DFT results

optPBE-vdW gives ordered Mg0.5Zn0.5O (Pmn2_1) (biaxially strained by +0.8% in the (001) plane) an energy relative to the unstrained cell of 0.755 meV/atom and a mean in-plane stress, positive in tension of 1.079 GPa.
PET-OMat-S (machine-learned potential) gives Ba2HfS2Se2 (I4/mmm) ((001) in-plane biaxial strain of +2.4%, no out-of-plane cell relaxation) an energy relative to the unstrained cell of 13.65 meV/atom and a mean in-plane stress, positive in tension of 2.918 GPa.
MACE-MPA-0 (machine-learned potential) gives Cd3SnSe4 (I-42m) (uniaxial strain ∥ [100]: -2%) an energy relative to the unstrained cell of 0.487 meV/atom and a uniaxial stress, positive in tension of -0.228 GPa.
DFT (r2SCAN) gives CsMgAgS2 (Cmme) (biaxially strained by -1.5% in the (010) plane) an energy relative to the unstrained cell of 2.046 meV/atom and a mean in-plane stress, positive in tension of -0.807 GPa.
BEEF-vdW predicts that ZrS2 (zirconium disulphide) (P6_3mc) (biaxially strained by -4.5% in the (0001) plane) has an energy relative to the unstrained cell of 49.55 meV/atom and a mean in-plane stress, positive in tension of -7.542 GPa.
DFT (r2SCAN) predicts that Fr2LuAgBr6 (Fm-3m) (uniaxial strain ∥ [110]: +0.75%) has an energy relative to the unstrained cell of 0.162 meV/atom and a uniaxial stress, positive in tension of 0.190 GPa.
HSE12s predicts that hcp gold (P6_3/mmc) (uniaxial strain ∥ [11-20]: +1%) (remark: doubtful: the k-mesh, or the interpolation on it, may be too coarse) has an energy relative to the unstrained cell of -0.060 meV/atom and a uniaxial stress, positive in tension of 0.164 GPa.
r²SCAN-L predicts that SrAl2Te4 (I422) (-1.5% biaxial strain in the (001) plane) has an energy relative to the unstrained cell of 2.755 meV/atom and a mean in-plane stress, positive in tension of -0.799 GPa.